DFT results

HfS (I41md), (110) surface, 8.3 Å film by r²SCAN => specific surface energy 1.71 J/m²
Cu3Pt3Ti2(10-10) surface (R32), 10.1 Å film by HSE12s (remark: doubtful: it includes the strain energy of another functional's geometry) => specific surface energy 1.98 J/m²
LaY3In2 (Pmc21), (110) surface, 9.3 Å film by BEEF-vdW (remark: doubtful: it includes the strain energy of another functional's geometry) => specific surface energy 1.04 J/m²
CuPd2Ta(100) surface (I4/mmm), 3.8 Å film by PET-OMAD-S (machine-learned potential) => specific surface energy 2.17 J/m²
Rh3Ti(0001) surface (P6_3/mmc), 10.8 Å film by SevenNet-0 (machine-learned potential) => specific surface energy 1.73 J/m²
MoTa(110) surface (Pmmm), 11.7 Å film by MACE-MPA-0 (machine-learned potential) => specific surface energy 3.07 J/m²
CaHg2(11-20) surface (P6/mmm), 7.3 Å film by r2SCAN+D3(BJ)-ATM+SOC => specific surface energy 1.00 J/m²
Ge2Ni6Si(10-10) surface (P-62m), 11.1 Å film by HSE06 (remark: doubtful: it includes the strain energy of another functional's geometry) => specific surface energy 1.93 J/m²